## LaNi4 (R-3m)
DFT-r2SCAN results
specific surface energy of the easiest face in its most favourable termination: 0.51 J/m2
work function ϕ of the energetically favoured termination of the easiest-to-form crystal face: 2.18 eV

## Mn7Si2B6 (I-4m2)
DFT-r2SCAN results
specific surface energy of the easiest face in its most favourable termination: 1.86 J/m2
work function ϕ of the energetically favoured termination of the easiest-to-form crystal face: 4.97 eV
Si fraction of the lowest-energy surface in top view: 88 %

## BaLaTh2Sb3Te (P4/mmm)
DFT-r2SCAN results
specific surface energy of the easiest face in its most favourable termination: 0.33 J/m2
work function ϕ of the energetically favoured termination of the easiest-to-form crystal face: 1.84 eV

## Ba2La5As3S4 (R-3m)
DFT-r2SCAN results
specific surface energy of the easiest face in its most favourable termination: 0.56 J/m2
work function ϕ of the energetically favoured termination of the easiest-to-form crystal face: 2.36 eV

## SrSc4O6 (Cmcm)
DFT-r2SCAN results
specific surface energy of the easiest face in its most favourable termination: 0.76 J/m2
work function ϕ of the energetically favoured termination of the easiest-to-form crystal face: 2.75 eV

## AcRu2Ge2 (I4/mmm)
DFT-r2SCAN results
specific surface energy of the easiest face in its most favourable termination: 0.83 J/m2
work function ϕ of the energetically favoured termination of the easiest-to-form crystal face: 2.17 eV

## Ti4Ni11Pt (C2/m), element: Pt
DFT-r2SCAN results
specific surface energy of the easiest face in its most favourable termination: 2.05 J/m2
work function ϕ of the energetically favoured termination of the easiest-to-form crystal face: 5.30 eV
Pt fraction of the lowest-energy surface in top view: 40 %

## CsZr14Ga4Si8Sb2 (Immm)
DFT-r2SCAN results
specific surface energy of the easiest face in its most favourable termination: 0.26 J/m2
work function ϕ of the energetically favoured termination of the easiest-to-form crystal face: 1.80 eV